Computed values

BaMnF4 [I4/mcm, tetragonal] by r²SCAN+U -> valence-band separation E_v1 − E_v2 within the VBM spin channel 1.52 eV
PdVTe5 [Cmcm] by r²SCAN+rVV10 -> NN Pd–Te separation 2.68 angstrom, NN V–Te separation 2.75 angstrom